Computed values

crystal & symmetry & case & functional & result \\
\hline
CdZn2S3 & R3m & neutral point defect S_i, 24-atom supercell & HSE06 hybrid DFT & computed maximum gap around the Fermi energy 2.285 eV; computed ε(lowest unoccupied) − ε(highest occupied) 2.285 eV \\
ordered Ba0.5Sr0.5LaCuS3 & Amm2 & - & HSE06 hybrid DFT & strong-absorption onset (α = 10 μm⁻¹) 3.804 eV; optical reflectance for 589 nm light 18.75 %; real part of the complex refractive index at 589 nm 2.527; extinction coefficient κ (λ = 589 nm) 0.000; real part of the complex refractive index at 193 nm 2.620; extinction coefficient κ (λ = 193 nm) 1.131 \\